First-principles data

Task: estimate the r²SCAN result for In1 Pt4 Sm1 in F4̄3m, no. 216.
Answer: modulus of elasticity in shear 57 GPa and Young's modulus E 154 GPa

Task: estimate the r²SCAN result for C3 O6 Sc8 in P3̄1m, no. 162.
Answer: modulus of elasticity in shear 96 GPa and Young's modulus E 235 GPa

Q: What does r²SCAN give for LiSrCaMg2ScN4 in P21/m?
A: The modulus of elasticity in shear is 66 GPa and the Young's modulus E is 162 GPa.

Task: estimate the r²SCAN result for Ba2 Cr1 K1 O9 Ta2 in P3̄m1, no. 164.
Answer: modulus of elasticity in shear 116 GPa and Young's modulus E 286 GPa

Task: estimate the r2SCAN+rVV10 result for In1 Mg7 Mo1 Sb16 Sn7 in P1, no. 1.
Answer: modulus of elasticity in shear 15 GPa and Young's modulus E 41 GPa

Task: estimate the r²SCAN result for Ga1 O2 V1 in R3̄m, no. 166.
Answer: modulus of elasticity in shear 75 GPa and Young's modulus E 186 GPa

Task: estimate the r2SCAN+rVV10 result for Cr1 Ge3 Te5 in P3m1, no. 156.
Answer: modulus of elasticity in shear 19 GPa and Young's modulus E 49 GPa

Task: estimate the r2SCAN+rVV10 result for defect chalcopyrite HgGa₂S₄.
Answer: modulus of elasticity in shear 23 GPa and Young's modulus E 60 GPa